Computed values

## tetragonal In<sub>2</sub>GaPSb<sub>2</sub> (I-4m2), neutral gallium antisite on the antimony site (Ga<sub>Sb</sub>), 30-atom cell, chemical potentials of the pure elements
optB88-vdW results
remark: doubtful: it includes the strain energy of another functional's geometry
ΔE<sub>f</sub>: 0.84 eV

## rhombohedral ordered GaP<sub>0.875</sub>As<sub>0.125</sub> (R3), neutral missing gallium atom (v<sub>Ga</sub>) (site 4 of 4), 32-atom cell, chemical potentials of the pure elements
LDA results
remark: doubtful: it includes the strain energy of another functional's geometry
ΔE<sub>f</sub>: 2.89 eV

## tetragonal La<sub>2</sub>Pd<sub>3</sub>AuSb<sub>4</sub> (P-4m2), neutral missing antimony atom (v<sub>Sb</sub>) (site 1 of 3), 30-atom cell, chemical potentials of the pure elements
PBEsol results
remark: doubtful: the cell's symmetry or starting geometry may have kept it from a lower structure
ΔE<sub>f</sub>: 1.29 eV

## cubic Y<sub>6</sub>In<sub>2</sub>O (Fm-3m), neutral oxygen interstitial (O<sub>i</sub>), 36-atom cell, chemical potentials of the pure elements
PBEsol results
ΔE<sub>f</sub>: -6.75 eV

## Fe3PtNi4 (Pmmm), neutral Ni-on-Fe antisite (site 3 of 3), 32-atom cell, from the pure elements
r²SCAN results
ΔE<sub>f</sub>: 0.03 eV

## triclinic SrAg<sub>2</sub>BiF<sub>8</sub> (P-1), neutral missing fluorine atom (v<sub>F</sub>) (next to 1 Ag), 36-atom cell, chemical potentials of the pure elements
r²SCAN results
ΔE<sub>f</sub>: 1.80 eV

## CdZn7SeTe7 (Pm), neutral Te vacancy (site 3 of 7), 32-atom cell, from the pure elements
r²SCAN results
ΔE<sub>f</sub>: 3.38 eV

## orthorhombic ordered NbAs<sub>0.375</sub>P<sub>0.625</sub> (Amm2), neutral missing niobium atom (v<sub>Nb</sub>) (site 6 of 6), 32-atom cell, chemical potentials of the pure elements
PBEsol results
ΔE<sub>f</sub>: 4.32 eV

## HgZn6Te7 (P1), neutral Te vacancy (site 5 of 7), 28-atom cell, from the pure elements
PET-MAD-S 1.6+D3(BJ) (machine-learned potential) results
ΔE<sub>f</sub>: 3.59 eV

## monoclinic Ti<sub>5</sub>Ir<sub>6</sub>Zn (C2/m), neutral zinc antisite on the titanium site (Zn<sub>Ti</sub>) (site 3 of 3), 24-atom cell, chemical potentials of the pure elements
SevenNet-l3i5 (machine-learned potential) results
ΔE<sub>f</sub>: 0.62 eV

## trigonal Al<sub>3</sub>PAsSb (P3m1), neutral missing phosphorus atom (v<sub>P</sub>) (site 2 of 2), 48-atom cell, chemical potentials of the pure elements
r²SCAN results
ΔE<sub>f</sub>: 4.41 eV

## tetragonal CaMg<sub>6</sub>VO<sub>8</sub> (P4/mmm), neutral missing oxygen atom (Va<sub>O</sub>) (next to 1 Ca and 5 Mg), 32-atom cell, chemical potentials of the pure elements
HSE06 results
ΔE<sub>f</sub>: 6.77 eV

## monoclinic Ga<sub>5</sub>Al<sub>2</sub>P<sub>5</sub>As<sub>2</sub> (Cm), neutral missing phosphorus atom (v<sub>P</sub>) (site 1 of 5), 28-atom cell, chemical potentials of the pure elements
LDA results
remark: doubtful: it includes the strain energy of another functional's geometry
ΔE<sub>f</sub>: 3.47 eV

## In4Ga2PAs5 (P1), neutral As interstitial, 36-atom cell, from the pure elements
r²SCAN results
ΔE<sub>f</sub>: 2.81 eV

## monoclinic V<sub>5</sub>GaGe<sub>2</sub> (C2/c), neutral germanium antisite on the gallium site (Ge<sub>Ga</sub>), 32-atom cell, chemical potentials of the pure elements
SG4 results
remark: doubtful: it includes the strain energy of another functional's geometry
ΔE<sub>f</sub>: -0.50 eV

## tetragonal Sc<sub>5</sub>Pd<sub>4</sub>Zn (P4/mmm), neutral missing palladium atom (v<sub>Pd</sub>) (site 2 of 2), 40-atom cell, chemical potentials of the pure elements
PBEsol results
ΔE<sub>f</sub>: 2.35 eV

## tetragonal Mg<sub>2</sub>BiO<sub>4</sub> (I4<sub>1</sub>/amd), neutral missing oxygen atom (v<sub>O</sub>), 28-atom cell, chemical potentials of the pure elements
SevenNet-l3i5 (machine-learned potential) results
ΔE<sub>f</sub>: 0.71 eV

## hexagonal CsIrS2 (cesium iridium sulfide) (P63/mmc), Cu_i⁰ defect, 32-atom cell, μi = μi(pure element)
PET-OMat-S (machine-learned potential) results
ΔE<sub>f</sub>: 2.43 eV

## trigonal TaMo<sub>2</sub> (P-3m1), neutral missing tantalum atom (v<sub>Ta</sub>), 36-atom simulation cell, Mo-rich chemical potentials
r²SCAN+SOC results
remark: doubtful: it includes the strain energy of another functional's geometry
ΔE<sub>f</sub>: 4.15 eV

## rhombohedral Hf<sub>4</sub>IrCo<sub>3</sub> (R-3m), neutral cobalt antisite on the iridium site (Co<sub>Ir</sub>), 32-atom cell, chemical potentials of the pure elements
BEEF-vdW results
remark: doubtful: it includes the strain energy of another functional's geometry
ΔE<sub>f</sub>: 1.18 eV

## orthorhombic ordered Hg<sub>0.75</sub>Zn<sub>0.25</sub>S<sub>0.5</sub>Se<sub>0.5</sub> (Pmm2), neutral missing zinc atom (v<sub>Zn</sub>), 32-atom cell, chemical potentials of the pure elements
PET-OMat-S (machine-learned potential) results
ΔE<sub>f</sub>: 2.71 eV

## hexagonal NbMo<sub>3</sub>C<sub>2</sub>N<sub>2</sub> (P-6m2), neutral carbon antisite on the nitrogen site (C<sub>N</sub>), 32-atom cell, chemical potentials of the pure elements
mBEEF results
remark: doubtful: it includes the strain energy of another functional's geometry
ΔE<sub>f</sub>: 1.44 eV

## monoclinic InGa<sub>2</sub>B<sub>2</sub>As<sub>5</sub> (Cm), neutral missing arsenic atom (v<sub>As</sub>) (site 3 of 5), 30-atom cell, chemical potentials of the pure elements
PBEsol results
remark: doubtful: it relaxed to a cell whose proportions differ from the given one's by over 8%
ΔE<sub>f</sub>: 2.98 eV

## rhombohedral Hf<sub>2</sub>Mo<sub>3</sub>Cr (R-3m), neutral molybdenum antisite on the chromium site (Mo<sub>Cr</sub>), 24-atom cell, chemical potentials of the pure elements
MACE-MPA-0 (machine-learned potential) results
ΔE<sub>f</sub>: -0.27 eV